First-principles data

At the DFT-r2SCAN level, Fr₂Na₂TeSe (space group Imma) shows a directional harmonic mean hole mass ⟨1/m_h*⟩⁻¹ of 1.008 mₑ, a maximum phonon frequency at Γ (simulation cell) of 187.9 cm-1 and an excess enthalpy over a mechanical mixture of P4/nmm FrNaTe and P4/nmm FrNaSe of 10.67 meV per atom. At the vdW-DF3-opt1 level, SrMgS₂O₈ (space group R3̄) (remark: doubtful) shows a directional harmonic mean hole mass ⟨1/m_h*⟩⁻¹ of 3.096 mₑ. At the TM level, Sn2PbGeSe2Te2 (space group Pm) shows a directional harmonic mean hole mass ⟨1/m_h*⟩⁻¹ of 0.508 mₑ. According to DFT-PBEsol, InAl2SbAs2 (space group Cm) has a directional harmonic mean hole mass ⟨1/m_h*⟩⁻¹ of 0.138 mₑ, a G_VRH of 31.32 GPa, a modulus of elasticity (Hill average) of 80.02 GPa, a ν (Hill average) of 0.278 and an empirically predicted hardness H_V of 4.729 GPa. At the DFT-r2SCAN level, CdZn₂Te₃ (space group Cmc2₁) shows a directional harmonic mean hole mass ⟨1/m_h*⟩⁻¹ of 0.281 mₑ. According to DFT-PBEsol, Li2Tl2STe3 (space group C2) has a directional harmonic mean hole mass ⟨1/m_h*⟩⁻¹ of 0.214 mₑ, a G_VRH of 10.39 GPa, a modulus of elasticity (Hill average) of 27.56 GPa, a ν (Hill average) of 0.327 and a longitudinal wave speed c_L in a polycrystal of 2.658 km/s. At the DFT-r2SCAN level, Mg2HgZnTe2S2 (space group Fmm2) shows a directional harmonic mean hole mass ⟨1/m_h*⟩⁻¹ of 0.296 mₑ, a maximum phonon frequency at Γ (simulation cell) of 335.9 cm-1 and an excess enthalpy over a mechanical mixture of I4̄2m Mg₂HgZnS₄ and I4̄2m Mg₂HgZnTe₄ of 41.18 meV per atom. According to DFT-PBEsol, Cu₂CdSiS₄ (space group I4̄2m) has a directional harmonic mean hole mass ⟨1/m_h*⟩⁻¹ of 0.497 mₑ, a G_VRH of 30.78 GPa, a modulus of elasticity (Hill average) of 82.42 GPa, a c11 of 114.6 GPa and a c12 of 76.99 GPa. According to DFT-r2SCAN, Sc2In2AlN5 (space group C2/m) has a directional harmonic mean hole mass ⟨1/m_h*⟩⁻¹ of 0.723 mₑ. According to DFT (LDA), NaAsTe₂ (space group R3m) has a directional harmonic mean hole mass ⟨1/m_h*⟩⁻¹ of 0.514 mₑ. At the r2SCAN+rVV10 level, Ga₂SnSi₃O₁₁ (space group P1) (remark: doubtful) shows a directional harmonic mean hole mass ⟨1/m_h*⟩⁻¹ of 6.192 mₑ. According to LAK, Ge₃Si (space group P4̄m2) (at 8 GPa) has a directional harmonic mean hole mass ⟨1/m_h*⟩⁻¹ of 0.162 mₑ. According to TASK, MgCdHg₃Se₅ (space group R3m) has a directional harmonic mean hole mass ⟨1/m_h*⟩⁻¹ of 0.179 mₑ. According to DFT (LDA), ScSeF (space group P63/mmc) has a directional harmonic mean hole mass ⟨1/m_h*⟩⁻¹ of 0.398 mₑ, a G_VRH of 60.47 GPa, a modulus of elasticity (Hill average) of 155.2 GPa, a c11 of 207.4 GPa and a c12 of 115.0 GPa. According to DFT-r2SCAN, Sr₄Se₂BrCl₃ (space group Cm) (remark: doubtful) has a directional harmonic mean hole mass ⟨1/m_h*⟩⁻¹ of 1.076 mₑ. According to mBJ, SnGeSi4 (space group Imm2) has a directional harmonic mean hole mass ⟨1/m_h*⟩⁻¹ of 0.205 mₑ.